When monoclinic Mg2Ge2SbP3 (C2, no. 5) is calculated with AFQMC on cohesion (against r2SCAN), the auxiliary-field quantum Monte Carlo correction to the cohesive energy is 0.08 eV per atom.
When the (101) surface of orthorhombic Fe3B (Pnma) is calculated with r2SCAN, the surface energy per unit area is 2.67 J/m^2.
When layered antiperovskite Li7O2Br3 (I4/mmm, no. 139) is calculated with HSE06, the computed band gap is 5.93 eV.
We ran r2SCAN on a (103) slab of CaBe2Ge2-type Pd2SrSb2 and found that its work function is 3.93 eV.
When chalcopyrite SnMgP2 is calculated with HSE06, the computed lowest direct bandgap is 2.14 eV.
When triclinic C14H12N4S2F2 (P-1, no. 2) is calculated with HSE06+D3, the computed lowest direct bandgap is 3.90 eV, the D_calc is 1.57 g cm⁻³ and the signed distance to the hull of all other phases (positive above) is 288 meV per atom.
We ran r2SCAN+U on triclinic VTiO4 (P-1, no. 2) and found that its average volume per atom is 10.1 Å^3/atom.
When Pd5TlAs (P4/mmm) is calculated with PBEsol, the shear modulus is 59 GPa and the Young's modulus E is 157 GPa.
When trigonal Zn2SrN2 (P-3m1, no. 164) is calculated with HSE06, the net magnetization is 0.00 Bohr magnetons per atom.
We ran r2SCAN+U+rVV10 on monoclinic NiP4O11 (nickel ultraphosphate) (P2_1/c, no. 14) (remark: the magnetic order is undecided) and found that its maximum local magnetic moment is 1.75 μ_B, its μ_0M_s is 0.12 T and its energy change from FM to the most stable non-FM ordering is 0.0 meV per magnetic atom.
When La2NiGa10 (I4/mmm) is calculated with r2SCAN, the bulk modulus is 81 GPa.
When scheelite-type zirconium silicate is calculated with SCAN, the net magnetization is 0.00 Bohr magnetons per atom.
We ran PBEsol+DMFT at 600 K on triclinic Co3Ca5Si4O16 (P-1, no. 2) and found that its fraction of states at the poorer edge of the gap from a single magnetic species in dynamical mean-field theory is 56 % and its DMFT lasting moment m averaged over the Co sites is 2.89 μ_B.
When orthorhombic Zn2HgTe2Se (Cmc2_1, no. 36) is calculated with r2SCAN+rVV10, the formation enthalpy is -0.46 eV per atom.
We ran r2SCAN+U on Fe7Ti5O18 (P1) and found that its D_calc is 4.82 g cm⁻³ and its signed distance to the hull of all other phases (positive above) is 7 meV per atom.
We ran r2SCAN+U on Li4Fe3AlO8 (R-3m) (remark: with a gain too small to trust) and found that its modulation period of the spiral spin structure is 24 Å, its canting angle from collinear alignment of the spin spiral's closest spins that rotate relative to each other is 44 deg and its spin-spiral rotation angle per unit length is 150 ° per nm.
When maldonite (BiAu2) is calculated with r2SCAN+D4, the formation enthalpy is 0.01 eV per atom.
When orthorhombic PbCaBa (Pnma, no. 62) is calculated with r2SCAN, the average volume per atom is 38.9 Å^3/atom.
When orthorhombic ZnK2Te2 (Ibam, no. 72) is calculated with G0W0@r2SCAN, before the exciton, the one-shot GW bandgap before subtracting the exciton binding energy is 3.61 eV.
We ran r2SCAN on Ti3O (P-31c) and found that its formation enthalpy is -1.52 eV per atom.
We ran HSE06 on trigonal LiSbTeO6 (P-31c, no. 163) and found that its computed band gap is 4.33 eV.
We ran r2SCAN on orthorhombic MnTaP (Pnma, no. 62) and found that its V_avg (vs. Li, lower cutoff 0.05 V) is 0.37 V, its Li storage capacity down to 0.05 V is 301 mAh/g and its volume expansion on discharge to 0.05 V vs. Li metal is 118 %.
When LaBiOSe2 (P4/nmm) is calculated with vdW-DF3-opt2, the net magnetization is 0.00 Bohr magnetons per atom.
We ran r2SCAN+rVV10 on monoclinic TeSe5 (C2, no. 5) and found that its bulk modulus is 22 GPa.
When trigonal CoTmCl (P-3m1, no. 164) is calculated with r2SCAN+rVV10, the formation enthalpy is -1.34 eV per atom.
When orthorhombic InLa3O6 (Cmc2_1, no. 36) is calculated with r2SCAN, the formation enthalpy is -3.21 eV per atom.
We ran r2SCAN+U on triclinic W2FeLi2O8 (P-1, no. 2) and found that its net magnetization is 0.00 Bohr magnetons per atom.
We ran PBEsol on cubic PbNi6Y12 (Im-3, no. 204) and found that its formation enthalpy is -0.38 eV per atom.
We ran the RPA on the bulk modulus (on r2SCAN's orbitals) on Al2SiTe (I-42d) and found that its B0 (RPA) is 59.3 GPa.
When Rh2O3(II)-type aluminum oxide is calculated with HSE06, the computed band gap is 7.50 eV. In experiments on Al2O3 (phase not stated), the band gap is 8.7 eV.
When tetragonal Ba4SbAsO (I4mm, no. 107) is calculated with the RPA on the volume (on r2SCAN's orbitals), the V0 (RPA) is 34.43 Å^3/atom.
When orthorhombic PbCu2Th2 (Cmmm, no. 65) is calculated with r2SCAN, the shear modulus is 31 GPa and the Young's modulus E is 83 GPa.